* CoTi, (110) surface slab, approximately 12 Å thick, with Pt on the outermost Ti sites: DFT (PBEsol) net magnetization 0.19 μ_B/atom